α-alumina [R-3c], V_O–Zn_Al, charge +1, atom: Al with 5 O at 1.79 to 1.94 Å, 2.1 Å from the defect; HSE06 ΔSCF on r2SCAN geometries (remark: such values missed their lab check, which had only other elements); Al 2p BE shift vs. pristine crystal 0.78 eV